Simulation summary

- skutterudite EuOs4Sb12: r2SCAN formation energy per atom -0.21 eV/atom